a free-standing (001) slab of tetragonal (P42/nmc) Hf₀.₅Zr₀.₅O₂ with 6 cation layers (1 H₂O adsorbed on each side of the slab per 26 Å² cell, Hf and Zr on alternating planes, indexed to a 3.6 × 3.6 × 5.2 Å bulk cell) was studied in HSE06 on r2SCAN+rVV10 geometries (remark: not checked against measurements; the film left that phase as it relaxed, and what it became depends on the search), where its surface excess energy per unit area relative to the parent crystal and gaseous H₂O at 0 K, averaged over both sides equals 0.172 J m⁻² and its energy above the monoclinic bulk (space group P21/c), with H₂O referenced to the free molecule at 0 K equals 170.3 meV per cation.
Within LDA on r2SCAN+rVV10 geometries, a free-standing HfO₂ slab (parent phase: polar orthorhombic Pca21, orientation: (101), cation layers: 7) (bare slab, polar direction along c) (remark: not checked against measurements; includes the effect of the field from its faces' net charge; it may have no barrier to the lower form; only metastable) is found to have a slab energy in excess of the bulk crystal divided by the total area of both surfaces of 2.172 J m⁻² and a relative energy ΔE referenced to monoclinic P21/c bulk of 753.5 meV per cation.
Within LDA on r2SCAN+rVV10 geometries, a free-standing ZrO₂ slab (parent phase: polar orthorhombic Pca21, orientation: (011), cation layers: 8) (polar along c, peroxide formed by adding 3 O to each face of the 38 Å² cell) (remark: not checked against measurements; includes the effect of the field from its faces' net charge) is found to have a surface excess energy per unit area relative to the parent crystal and gaseous O₂ at 0 K, averaged over both sides of 1.819 J m⁻² and an energy above the monoclinic bulk (space group P21/c), with O₂ referenced to the free molecule at 0 K of 577.1 meV per cation.